Simulation summary

the reaction Mo(OH)* + H* → Mo* + H2O* on Si-terminated hexagonal MoSi2(10-11) was studied in rev-vdW-DF2 (remark: the saddle is only one stage's, and another may be higher; DFT didn't follow the whole path), where its Mo-O distance in the transition state (breaking bond) equals 2.13 Å, its O-H distance in the transition state (forming bond) equals 1.36 Å, its magnitude of the transition state's imaginary frequency (rigid slab) equals 1296 cm-1, its net Bader charge on the adsorbate in the transition state equals -0.10 e and its zero-point correction to the forward barrier equals -0.03 eV.
the reaction MoO2Cl2* → MoOCl2* + O* on Mo(110) precovered with 10.7 NH per nm² (1.12 nm² cell) was studied in rev-vdW-DF2 (remark: the layer rearranges into a higher form than its reference, and a lower one may exist), where its Mo-O distance in the transition state (breaking bond) equals 3.06 Å, its magnitude of the transition state's imaginary frequency (rigid slab) equals 88 cm-1, its net Bader charge on the adsorbate in the transition state equals -2.15 e and its zero-point correction to the forward barrier equals -0.03 eV.
Within rev-vdW-DF2, the surface reaction MoO(NH)(OH)Cl(ads) → MoO(NH)Cl(ads) + OH(ads) on Mo/N-terminated β-Mo$_{2}$N(001) is found to have a Mo-O distance in the transition state (breaking bond) of 3.13 Å, a magnitude of the transition state's imaginary frequency (rigid slab) of 166 cm-1, a net Bader charge on the adsorbate in the transition state of -1.59 e and a zero-point correction to the forward barrier of -0.04 eV.
Within rev-vdW-DF2, the reaction of adsorbed MoO(OH)Br$_{2}$ with adsorbed H to form adsorbed MoOBr$_{2}$ and adsorbed H$_{2}$O on the Si-terminated (110) facet of Mo$_{3}$Si is found to have a Mo-O distance in the transition state (breaking bond) of 2.30 Å, a O-H distance in the transition state (forming bond) of 1.38 Å, a magnitude of the transition state's imaginary frequency (rigid slab) of 1173 cm-1, a net Bader charge on the adsorbate in the transition state of -1.49 e and a zero-point correction to the forward barrier of -0.11 eV.